gaseous Zr(SiH3)Cl3, name: trichloro(silyl)zirconium
functional: ωB97X-D3(BJ)
zero-point energy: 0.761 eV
lowest harmonic wavenumber ν̃_min: 70 cm^-1
highest ν_harm: 2227 cm^-1

a-Si3N4 with an areal density of 4.3 per nm² for NH2 and 4.3 per nm² for NH, reaction N-H* + Ru(EtCp)2 → N-Ru(EtCp)* + EtCpH (Ru(EtCp)2 = bis(ethylcyclopentadienyl)ruthenium) at a full inhibitor layer of benzoic acid (bound by PhCOOH + NH2* → C7H5O2* + NH3; 4.3 per nm²), less one molecule per cell,, at a gas pressure of 10 Pa, in a 1.16 nm² simulation cell
functional: transition-state theory on ωB97M-V//r2SCAN+rVV10
remark: not checked against measurements; from a constrained structure, not a true saddle; its edge-sharing tetrahedra may be unusually reactive; one patch of a glass that a learned potential made; the slab has a lower form; with estimated vibrations
Arrhenius activation energy of the reaction from the adsorbed state at 250 °C: 5.58 eV
log10 of the forward rate constant from the adsorbed state (s⁻¹) at 250 °C: -40.9
log10 of the reaction probability at 250 °C: -50.5

vacancy-compensated Gd-doped Pca2₁ Hf0.5Zr0.5O2, Gd on 6.25% of cation sites and vacancies on 1.56% of O sites, (001) thin film under -3% biaxial strain, one quasirandom Hf15Zr15Gd2O63 supercell
functional: r2SCAN+rVV10
crystallographic density: 8.542 g/cm3
ω_eff of the polar phonons: 321 cm^-1

decomposition of surface-bound NCCN to surface-bound CCN and nitrogen adatom on Rh(211)
functional: r2SCAN+rVV10//rev-vdW-DF2
remark: the same calculation in rev-vdW-DF2 missed its lab check; the slab's lower magnetic state isn't used
Ea from the adsorbed reactant: 1.11 eV

gas-phase reaction HfCp2Cl2 + SiH3OH → Hf(OSiH3)CpCl2 + CpH, second reactant: a molecular model of a lone silanol, in its smallest model; surface modeled: silica
functional: transition-state theory with Eckart tunneling on ωB97M-V//ωB97X-D3(BJ)
remark: not checked against measurements; part of the path wasn't followed, so the barrier may be higher
common logarithm of the limiting high-pressure reaction probability per collision at 100 °C: -14.2
common logarithm of the limiting high-pressure reaction probability per collision at 200 °C: -12.5
common logarithm of the limiting high-pressure reaction probability per collision at 300 °C: -11.4
common logarithm of the limiting high-pressure reaction probability per collision at 400 °C: -10.5

CoSi2 [Fm-3m], fluorite-type structure, in shear on (001) along [110], other stresses relaxed
functional: RPBE
remark: not checked against measurements; in r2SCAN an instability sets in before the peak
critical engineering shear strain at the stress peak: 35 %

the gas-phase reaction WF2Cl4 → WFCl4 + F
functional: a collision-limit estimate on ωB97M-V//PBE0-D3(BJ)
remark: not checked against measurements
log10 of an upper bound on the high-pressure rate constant in s⁻¹ at 200 °C: -21.8
log10 of an upper bound on the high-pressure rate constant in s⁻¹ at 300 °C: -14.8
log10 of an upper bound on the high-pressure rate constant in s⁻¹ at 400 °C: -9.9

one adsorbed Ir atom at a B-type step (triangular microfacet) of Ir(111) with an alternating Ir–W step edge
functional: r2SCAN+rVV10
remark: this method missed its lab check on metal adatoms; the added element's arrangement is assumed
E_ads(step foot) relative to the gas-phase atom (negative = exothermic): -6.973 eV

gas-phase reaction AlH2I → AlI + H2
functional: transition-state theory on CCSD(T)//PBE0-D3(BJ) with Lindemann falloff
remark: the same calculation in ωB97M-V missed its lab check on main-group rates
log10 of the rate coefficient in s⁻¹ at 300 °C with N2 as bath gas at 100 Pa: -15.1

corundum-type gallium oxide, substitutional Ni impurity at the Ga site
functional: DD-RSH-CAM
shortest Ni–O bond length, q = -1: 2.02 angstrom
displacement of Ni from the lattice site in charge state -1: 0.01 angstrom

amorphous Ga-Zn oxide (Ga:Zn = 2:1), Ga atom (bonded to 5 O; 3.55 Å from the defect) at an O vacancy (charge 0; the missing O was bonded to 1 Ga and 2 Zn; nearest metals Zn at 1.3 Å, Ga at 1.8 Å, Zn at 2.8 Å, Ga at 3.0 Å and Zn at 3.1 Å)
functional: LAK on r2SCAN geometries
remark: such values missed their lab check; a learned potential made the glass; includes a lasting rearrangement of the glass; the sign means little, as η is near 1
⁷¹Ga quadrupole coupling constant (C_Q): -15.6 MHz

amorphous SiO2 surface with OH at an areal density of 4.1 nm⁻², surface O atom (bonded to Si; accepting an H bond from N, accepting an H bond from O; 0.4 Å below the adsorbate-free surface's top heavy atom) beside reacted Zr(NEtMe)4 (turned into C12H34N4Zr (with H2 from the slab, on O)), θ = 0.69 nm⁻²
functional: r2SCAN ΔSCF on r2SCAN+rVV10 geometries
remark: its lab check passed, but had no case like this; one small patch, and a learned potential made the glass; the surface is metastable, as it has a lower form; other products may be lower
binding energy Eb of the oxygen 1s level with respect to the vacuum level of the surface without adsorbates (calibrated to one measured line): 535.44 eV
EB(O 1s) − EB(substrate O 1s): -2.77 eV
initial-state contribution to the O 1s core-level shift relative to the substrate peak: -2.25 eV
ΔBE_final(O 1s) vs. substrate peak: -0.52 eV

bare TiN(100) versus amorphous Si3N4 with 4.3 NH2 and 4.3 NH per nm², initial uptake of bis(ethylcyclopentadienyl)ruthenium after the inhibitor 1,2,4-triazole (100 Pa; a full layer wherever it stays), precursor at 10 Pa
functional: transition-state theory on r2SCAN+rVV10 (no better than guessing on published processes)
remark: this method missed its lab check on sticking probabilities; first steps on ideal surfaces, not a film's selectivity; one patch of a glass that a learned potential made; the slab has a lower form; this approach missed its lab check on selectivity; uptake on Si3N4 is rough; uptake on TiN(100) may be too low
log₁₀(r(TiN(100))/r(Si3N4)), T = 150 °C: -12.8
log₁₀(r(TiN(100))/r(Si3N4)), T = 250 °C: -10.2
log₁₀(r(TiN(100))/r(Si3N4)), T = 350 °C: -8.5

free pair of neutral calcium and strontium atoms, lowest-energy state found, zero impact parameter, as a function of c.m. collision energy
functional: scalar-relativistic r2SCAN
remark: not checked against measurements
closest-approach distance at 1000 eV: 0.555 angstrom
closest-approach distance at 3000 eV: 0.3816 angstrom

MoOBr* → MoBr* + O* on Si-terminated tetragonal MoSi2(112) with 12.1 O/nm² preadsorbed, A = 1.24 nm²
functional: r2SCAN+rVV10//rev-vdW-DF2
remark: the same calculation in rev-vdW-DF2 missed its lab check on clean surfaces' barriers; the layer has a lower arrangement that the search missed; the barrier may be too high, as the path starts above the reactants' lowest state; the surface itself rearranges; the layer rearranges into a higher form than its reference, and a lower one may exist; may include a further rebuilding of the surface
TS energy shift, covered minus clean surface, gas-referenced: 2.66 eV

(11-20) facet of α-AlF3, ligand transfer F* + Sn(acac)2 → acac* + SnF(acac), which hands acac to a top Al atom (originally bonded to 5 F), cell area 1.39 nm²
functional: rev-vdW-DF2//r2SCAN+rVV10
remark: not checked against measurements
initial-state adsorption energy E_ads (negative values indicate binding): -2.04 eV
ΔE (separated reactants → separated products): -1.57 eV
energy of the adsorbed products relative to the separated reactants, before desorption: -1.50 eV
E_des of the gaseous product: -0.07 eV